Computed values

Crystal	Case	Method	Remark	O K-edge XAS onset shift vs. the same atom in the defect-free structure [eV]	Defect-induced shift of the same atom's O K-edge absorption centroid [eV]
amorphous phase of InGaZnO4 (3 K/ps quench)	O atom (neighbours Ga at 1.86 Å (which has 4 O), Zn at 1.98 Å (5 O), Ga at 2.09 Å (6 O), In at 2.39 Å (3 O); 3.49 Å from the defect) at an O vacancy (charge 0; the missing O was bonded to 1 In, 1 Ga and 2 Zn; nearest metals In at 1.5 Å, Ga at 1.8 Å, Zn at 2.2 Å, Zn at 2.7 Å and Ga at 3.5 Å)	r2SCAN with a full core hole	such values missed their lab check; a learned potential made the glass; includes a lasting rearrangement of the glass	0.20	-0.16
amorphous 2:1:1 indium-gallium-zinc oxide	O atom (neighbours Ga at 1.84 Å (which has 4 O), Zn at 1.92 Å (4 O), In at 2.17 Å (6 O), In at 2.59 Å (5 O); 2.63 Å from the defect) at an O vacancy (charge 0; the missing O was bonded to 2 In and 1 Ga; nearest metals In at 1.6 Å, In at 1.8 Å, In at 2.7 Å, Ga at 2.8 Å and Ga at 3.4 Å)	LAK with a full core hole on r2SCAN geometries	such values missed their lab check; a learned potential made the glass	-0.10	-0.20
amorphous 10:1:1 indium-gallium-zinc oxide	O atom (neighbours In at 2.02 Å (which has 5 O), In at 2.04 Å (5 O), In at 2.15 Å (4 O); 3.19 Å from the defect) at an O vacancy (charge 0; the missing O was bonded to 2 In and 1 Ga; nearest metals In at 1.7 Å, In at 1.8 Å, Ga at 2.2 Å, In at 3.6 Å and Zn at 3.8 Å)	r2SCAN with a full core hole	such values missed their lab check; a learned potential made the glass; it may ionize in a larger cell	-0.57	0.04
amorphous In-Zn oxide (In:Zn = 1:3)	O atom (neighbours Zn at 1.94 Å (which has 4 O), Zn at 1.96 Å (3 O), Zn at 2.16 Å (5 O), In at 2.27 Å (6 O); 2.52 Å from the defect) at an O vacancy (charge +2; the missing O was bonded to 1 In and 3 Zn; nearest metals Zn at 2.1 Å, In at 2.2 Å, Zn at 2.3 Å, Zn at 2.4 Å and In at 3.4 Å)	LAK with a full core hole on r2SCAN geometries	such values missed their lab check; a learned potential made the glass; includes a lasting rearrangement of the glass	-0.08	-0.21
amorphous In2O3	O atom (neighbours In at 2.09 Å (which has 6 O), In at 2.09 Å (5 O), In at 2.23 Å (5 O); 3.59 Å from the defect) at an O vacancy (charge +2; the missing O was bonded to 3 In; nearest metals In at 2.5 Å, In at 2.9 Å, In at 3.2 Å, In at 3.6 Å and In at 3.8 Å)	LAK with a full core hole on r2SCAN geometries	such values missed their lab check; a learned potential made the glass; includes a lasting rearrangement of the glass	-0.03	0.08
amorphous 1:2:1 indium-gallium-zinc oxide	O atom (neighbours Ga at 1.86 Å (which has 4 O), In at 2.13 Å (5 O), In at 2.23 Å (5 O), In at 2.31 Å (6 O); 2.62 Å from the defect) at an O vacancy (charge +2; the missing O was bonded to 1 In and 2 Ga; nearest metals Ga at 2.0 Å, In at 2.4 Å, Ga at 2.6 Å, Zn at 2.6 Å and In at 3.2 Å)	r2SCAN with a full core hole	such values missed their lab check; a learned potential made the glass; includes a lasting rearrangement of the glass	0.51	0.22